Calculated properties

Q: What does LDA on r2SCAN+rVV10 geometries give for an m-ZrO₂ (1̄11) slab in vacuum (P21/c, 6 cation layers) (bare, defects per 44 Å²: 1 Ba on Zr and 1 V_O, dopant position: cation layer 2 (surface = 1)) (remark: the same calculation in r2SCAN+rVV10 missed its lab check)?
A: The E_seg for Ba from the film centre, negative if favourable is -0.327 eV per Ba.